Compound; System; Method; Remark; Result
single Co adatom at a close-packed step of Ir(100); -; transition-state theory on r2SCAN+rVV10; "this method missed its lab check on barriers; the prefactor is assumed, and may be tenfold off"; "rate per path of descending the step by exchange (25 °C) 2.2e-16 s⁻¹; rate per path of descending the step by exchange (100 °C) 1.1e-10 s⁻¹; rate per path of descending the step by exchange (250 °C) 0.00035 s⁻¹; rate per path of descending the step by exchange (400 °C) 1.4 s⁻¹"
hafnon (HfO4Si); complex formed by a Si-on-Hf antisite defect and a missing O atom (SiHf–VO), charge +1, spin 1/2, about Cs symmetry, nucleus: Si with 5 O at 1.69 to 1.98 Å and 1 Si at 2.54 Å, part of the defect, 4.28 Å from the atom with the most spin; HSE06 hybrid DFT; "this charge is never the stable one; the isotropic part lacks core polarization"; "isotropic ²⁹Si hyperfine coupling a -0.10 MHz; axial ²⁹Si hyperfine coupling b (A∥ = a + 2b) -0.40 MHz"
ferroelectric LiO3Ta; Ta-site Pt (PtTa); HSE06 hybrid DFT; a further charge may be stable; lowest stable charge -3 e
wurtzite AlN; complex formed by Al-site B and Al-site Zr (BAl–ZrAl), in its lowest form at each charge; r2SCAN meta-GGA; "its two charges lie on unlike sites or axes; not checked against measurements"; "transition level above valence band (0/-1) 4.35 eV; pressure coefficient of the transition level's height above the valence band (0/-1) 35 meV/GPa; pressure coefficient of the transition level's depth below the conduction band (0/-1) 7 meV/GPa"